Computed values

Crystal, Space group, System, Method, Remark, Result
monoclinic hafnium(IV) oxide, P21/c, "complex formed by the O vacancy and a Ti-on-Hf substitution, 3-fold Hf-coordinated O site, mean distance 2.08 Å, total magnetic moment 0 μB for q = +2 and 1 μB for q = +1", HSE06 hybrid DFT, -, trap level Et − Ev (1+/2+) 3.09 eV; trap depth Ec − Et (1+/2+) 2.63 eV
baddeleyite (zirconium(IV) oxide), -, "complex formed by a F interstitial and a Ge-on-Zr substitution, charge 0, spin 1/2, about C1 symmetry, nucleus: Ge with 4 O at 1.80 to 1.83 Å, part of the defect, 3.57 Å from the atom with the most spin", DD-PBE0 on HSE06 geometries, "a lower, rearranged state exists", ⁷³Ge quadrupolar coupling constant -32.6 MHz; atomic spin population (Voronoi partitioning) 0.000 electrons
amorphous InGaZnO_x (In/Ga/Zn molar ratio 2/1/3), -, "Zn atom (bonded to 5 O; 3.43 Å from the defect) at an O vacancy holding one H (charge +1; as H on metal; the missing O was bonded to 1 In, 1 Ga and 2 Zn; nearest metals Zn at 1.8 Å, Zn at 1.9 Å, In at 2.2 Å, Ga at 2.3 Å and Zn at 3.4 Å)", r2SCAN meta-GGA, such values missed their lab check; a learned potential made the glass, C_Q(⁶⁷Zn) 25.6 MHz; asymmetry parameter η of the electric field gradient tensor 0.30
clean diamond(100) in the symmetric-dimer (2×1) structure, -, "N atom (in C8H23HfN4; bonded to 2 C and Hf; N-C 1.45 Å, N-Hf 2.03 Å) of reacted Hf(NMe2)4 (split into C8H23HfN4 (on C) and H (on C)), adsorption density 0.99 nm⁻²", r2SCAN+rVV10, other products may be lower, z coordinate relative to the highest non-hydrogen atom of the slab without adsorbate 3.4 Å